Computed values

When Si: the Si(001) surface with 1 Cl, 2 F and 1 H added, structure 96e70d is calculated with PBEsol, the ΔE vs. initial structure is -1.17 eV.